Computed values

Formula, Case, Functional, Remark, Share of the conduction band edge on Ce [%], Spin splitting of the conduction band edge (minority minus majority) [eV]
"substitutionally Ce-doped MgZnO2 (Pmc21, 6.25% of Mg sites, 1.3×10²¹ cm⁻³)", "ordered alloy, periodic dopants in charge state q = 0, undoped lattice parameters from r2SCAN, w/o SOC", TASK on r²SCAN geometries, not checked against measurements, 5.0, 0.037